Computed values

We ran PET-MAD-S 1.6 (machine-learned potential) on neutral interstitial antimony (Sb_i) in CaCu6Sb4 in P3, trigonal (33-atom cell, from the pure elements) and found that its defect formation energy is 2.20 eV.
We ran HSE06+D3(BJ) on H6Na2O6Pt in P-3, trigonal and found that its calculated widest gap near the Fermi level is 4.475 eV and its calculated gap between filled and empty levels is 4.475 eV.